DFT results

AsFe2I in P-6m2, hexagonal was studied in DFT (PBEsol), where its elastic stiffness coefficient c11 equals 96.65 GPa, its elastic stiffness coefficient c12 equals 48.99 GPa, its elastic stiffness coefficient c13 equals 40.30 GPa, its elastic stiffness coefficient c33 equals 51.89 GPa, its elastic stiffness coefficient c44 equals 14.24 GPa and its Hill-averaged Poisson ratio equals 0.351.

Within r²SCAN+rVV10, the (010) surface of AgGaSSe in Cc (8.2 Å film) is found to have an ionization energy of 5.93 eV.

La6MgPb in P1, triclinic was studied in DFT (r2SCAN), where its electronic DOS in a window of about ±0.4 eV centered on the Fermi energy equals 1.184 states/eV per atom.

A 2D form of Hf4PtS8Se2 in Cm, monoclinic (1-layer) was studied in PET-MAD-S 1.6+D3(BJ) (machine-learned potential), where its cleavage energy equals 0.34 J/m².

As3Ga2In in Imm2, orthorhombic was studied in DFT (PBE), where its average volume per atom equals 25.6 Å^3/atom.

Within DFT (PBE), a (001)-oriented surface of rock-salt calcium sulfide in Fm-3m, cubic (8.5 Å thick layer) is found to have a calculated energy gap of 2.48 eV. Experiment gives bulk CaS (NaCl structure, Fm-3m) a band gap of 4.43 eV (2 K, indirect, X-Gamma).

The (010) surface of Ta2O5 in Cmmm (19.7 Å film) was studied in WC, where its electron affinity equals 4.76 eV. Measurements on Ta2O5 (phase not stated) find an electron affinity of 3.3 eV.

The (100) surface of η2-AlCu in C2/m (18.7 Å film) was studied in DFT (r2SCAN), where its E_vac − EF equals 3.95 eV.

Within HSE06+D3(BJ), a (10-11)-oriented surface of ilmenite sodium niobate (13.4 Å thick layer) is found to have an ionization energy of 7.61 eV.

A (010)-oriented surface of B3CCr3V in Amm2, orthorhombic (4.4 Å thick layer) was studied in DFT-LDA (remark: doubtful), where its electronic DOS in a window of about ±0.2 eV centered on the Fermi energy equals 1.033 states/eV per atom.

The (010) surface of Mg4Se3Te in Cm (8.6 Å film) was studied in HSE06+D3(BJ), where its calculated lowest direct band-gap energy E_dir equals 3.551 eV.

Within DFT (PBEsol), SSe4Zn5 in I-4m2, tetragonal is found to have a lowest optical-branch frequency at the BZ center (negative for an imaginary mode) of -52.50 1/cm.